Simulation summary

[DFT-r2SCAN] low-density a-InGaZnO4 model with ρ = 5.53 g·cm⁻³, O atom (bonded to 2 Ga and 1 Zn; 3.21 Å from the defect) at an O vacancy (charge 0; the missing O was bonded to 1 In and 2 Ga; nearest metals Ga at 1.5 Å, In at 1.7 Å, Ga at 2.5 Å, Zn at 3.3 Å and In at 3.4 Å) (remark: not checked against measurements; a learned potential made the glass; with the core hole its sign may differ): initial-state O 1s binding-energy shift (relative to its element's mean in the defect-free film) = 0.30 eV, initial-state O 1s binding-energy shift (relative to the same atom without the defect) = 0.15 eV